DFT results

crystal; case; method; remark; transition-state energy relative to the gas-phase reactant [eV]
breakdown of Mo(C6H6)2 already adsorbed on molybdenum (321) into Mo(C6H6)* and C6H6*; -; RPBE//rev-vdW-DF2; "close to its periodic image, so may depend on the cell's size; the barrier may be too low, as DFT didn't follow the whole path; DFT didn't follow the whole path; an earlier saddle may be higher"; -2.35
Ru(0001) surface step CH3CH(CH3)OH(a) → CH3CH(CH3)O(a) + H(a) (1.9 MeCp/nm² preadsorbed); lateral cell area: 1.59 nm²; r2SCAN+rVV10//rev-vdW-DF2; "the same calculation in rev-vdW-DF2 missed its lab check on clean surfaces' barriers; any barrier to entering the layer is left out"; -0.32